Computed values

Compound	Case	Functional	Remark	Result
gas-phase reaction Al(iPr)Cl2 → AlCl2 + iPr	-	ωB97M-V//PBE0-D3(BJ)	not checked against measurements	bond dissociation energy at 298 K (as an enthalpy) 313.7 kJ mol⁻¹; Gibbs free energy of reaction at 298 K and 1 bar 260 kJ mol⁻¹; Gibbs free energy of reaction at 500 K and 1 bar 223 kJ mol⁻¹; Gibbs free energy of reaction at 700 K and 1 bar 186 kJ mol⁻¹
gas-phase reaction ZnMe(StBu) → ZnMe + StBu	-	PBE0-D3(BJ)	not checked against measurements	bond dissociation energy at 298 K (as an enthalpy) 328.9 kJ mol⁻¹; reaction entropy change at 298 K, 1 bar 149 J/(mol K)
gas-phase reaction Ge(CF3)Cl3 → Ge(CF3)Cl2 + Cl	-	ωB97M(2)//PBE0-D3(BJ)	-	bond dissociation energy at 298 K (as an enthalpy) 385.8 kJ mol⁻¹
gas-phase reaction Nb(NtBu)(NMe2)3 → Nb(NtBu)(NMe2)2 + NMe2	-	r2SCAN-D4//PBE0-D3(BJ)	not checked against measurements	bond dissociation energy at 298 K (as an enthalpy) 328.3 kJ mol⁻¹
gas-phase reaction GaH2Me → GaHMe + H	-	ωB97M(2)//PBE0-D3(BJ)	not checked against measurements	bond dissociation energy at 298 K (as an enthalpy) 339.0 kJ mol⁻¹
gas-phase reaction WF6(AsH3) → WF6 + AsH3	-	ωB97M-V//PBE0-D3(BJ)	this method missed its lab check; a ligand is only loosely held	bond dissociation energy at 298 K (as an enthalpy) 0.0 kJ mol⁻¹; Gibbs free energy of reaction at 298 K and 1 bar -20 kJ mol⁻¹; Gibbs free energy of reaction at 500 K and 1 bar -38 kJ mol⁻¹; Gibbs free energy of reaction at 700 K and 1 bar -56 kJ mol⁻¹
gas-phase reaction SnCl3(OEt) → SnCl3 + OEt	-	r2SCAN-D4//PBE0-D3(BJ)	not checked against measurements	bond dissociation energy at 298 K (as an enthalpy) 275.4 kJ mol⁻¹
gas-phase reaction TaO(NEtMe)3 → TaO(NEtMe)2 + NEtMe	-	r2SCAN-D4//PBE0-D3(BJ)	not checked against measurements	bond dissociation energy at 298 K (as an enthalpy) 355.1 kJ mol⁻¹
gas-phase reaction GaH2(NH2) → GaH2 + NH2	-	CCSD(T)//PBE0-D3(BJ)	not checked against measurements	bond dissociation energy at 298 K (as an enthalpy) 397.3 kJ mol⁻¹
gas-phase reaction SnMe3(GeH3) → SnMe3 + GeH3	-	ωB97M(2)//PBE0-D3(BJ)	-	bond dissociation energy at 298 K (as an enthalpy) 275.7 kJ mol⁻¹
gas-phase reaction Ti(OiPr)4 → Ti(OiPr)3 + OiPr	-	r2SCAN-D4//PBE0-D3(BJ)	not checked against measurements	bond dissociation energy at 298 K (as an enthalpy) 409.2 kJ mol⁻¹
gas-phase reaction In(guan) → In + guan	guan: N,N'-diisopropyl-2-dimethylamidoguanidinato	r2SCAN-D4//PBE0-D3(BJ)	not checked against measurements; spin-orbit coupling is treated only roughly	bond dissociation energy at 298 K (as an enthalpy) 305.7 kJ mol⁻¹